DFT results

Crystal  Symmetry  Case  Method  Remark  Result
β-Ga₂O₃  C2/m, monoclinic  N substitutional on O (NO), O sublattice position coordinated by 4 Ga atoms, mean separation 2.01 Å, total spin magnetization 1 μB (charge state 0), 0 μB (charge state -1), metastable state of the 0 defect  r²SCAN  the host also self-traps holes; from an extrapolated curve; such barriers missed their lab check, and real ones can be far lower  classical capture barrier from the configuration-coordinate curves (hole capture at charge -1) 0.00 eV; Marcus capture barrier (hole capture at charge -1) 0.01 eV
(3-aminopropyl)triethoxysilane adsorbed on amorphous Si3N4 with 4.3 NH2 and 4.3 NH per nm²  -  coverage 0.43 per nm², intact  r2SCAN+rVV10  one small patch, and a learned potential made the glass; the surface is metastable, as it has a lower form; a bond of the surface opens  shortest bond from adsorbate N to surface Si 1.90 Å; shortest hydrogen bond (N-H···N, from the adsorbate's H to the acceptor) 1.94 Å; largest change in C-N bond length on adsorption 0.036 Å; largest change in N-H bond length on adsorption 0.025 Å; largest change in C-H bond length on adsorption -0.010 Å
amorphous ternary oxide containing indium and zinc in a mole ratio of 1 to 3  -  Zn atom (bonded to 4 O; 2.98 Å from the defect) at interstitial H (charge -1; as a hydroxyl; nearest metals Zn at 2.0 Å, Zn at 2.2 Å, Zn at 2.6 Å, In at 2.6 Å and Zn at 2.7 Å)  r²SCAN  not checked against measurements; a learned potential made the glass; it may ionize in a larger cell; metals trap two of the electrons, and in HSE06 such forms are almost never as stable as charge +1; without the cell's charged background, about 0.2 eV higher per unit of positive charge; with the core hole its sign may differ  initial-state Zn 1s binding-energy shift (relative to its element's mean in the defect-free film) -0.12 eV; initial-state Zn 1s binding-energy shift (relative to the same atom without the defect) -0.13 eV
atomic Cl on the Si-terminated tetragonal MoSi2(112) surface  -  Cl at 1.2 at./nm², strongest binding site  RPBE on rescaled rev-vdW-DF2 geometries  the same calculation in rev-vdW-DF2 missed its lab check on pure metals  adsorption energy (Cl taken from gaseous HCl minus ½ H2, negative if exothermic) -1.24 eV
Si₃Ge:Ga (P-4m2, [Ga] = 7.5×10²⁰ cm⁻³, 6.25% of Ge sites)  -  neutral dopants arranged periodically in an ordered alloy, fixed undoped r2SCAN cell, without spin-orbit interaction  r²SCAN  not checked against measurements  band velocity relative to the undoped band's (corrected for the array's band folding, at the Fermi surface) 1; spectral weight kept by the unfolded band (at the Fermi surface) 94 %; share of the band on Ga (at the Fermi surface) 4.9 %; share of the band on the replaced atom before doping (at the Fermi surface) 2.1 %
pristine tungsten (100) surface  -  one impact of a neutral 8 eV He atom, normal impact, in-plane distance from the aim point 0.55 Å for outermost-layer W and 1.49 Å for W at depth 1.5 Å, sample at 0 K, depths referenced to the topmost host atom, negative outward  r2SCAN molecular dynamics  one trajectory, not a mean  depth of the projectile (at 0.7 fs) -3.47 Å; depth of the projectile (at 4 fs) -2.82 Å; depth of the projectile (at 7.3 fs) -2.17 Å; depth of the projectile (at 10.7 fs) -1.52 Å; depth of the projectile (at 14.4 fs) -1.08 Å; depth of the projectile (at 16.5 fs) -1.17 Å
clean (111) surface of copper  -  inhibitor layer of acetylacetone (enol) (bound by Hacac → C5H7O2* + ½ H2), lateral cell area: 1.48 nm²  RPBE//r2SCAN+rVV10  r2SCAN+rVV10 missed its lab check on layers' densities and losses  saturation coverage (until sites run out or further molecules gain over 0.5 eV less than the first) 2.7 molecules per nm²
M-phase (P21/c) Hf₀.₅Zr₀.₅O₂ (-101) film with 8 layers of metal ions and vacuum on both sides  -  Hf/Zr/Hf/Zr plane sequence, 1 O replaced per side per 35 Å² cell, with 2 F for every O removed  r2SCAN+rVV10  not checked against measurements  surface energy (mean of both faces, relative to the crystal and free HF and H2O at 0 K) 0.5 J/m2; energy relative to the bulk monoclinic (P21/c) phase and free HF and H2O at 0 K 128.7 meV per cation; energy change from the bare film (per O replaced by 2 F, taking up HF and giving off H2O, negative if favorable) -2.745 eV; magnitude of the difference between its faces' vacuum levels 0.00 eV; change in ionisation energy from the bare film (from the bulk band edge, mean of both faces) 1.96 eV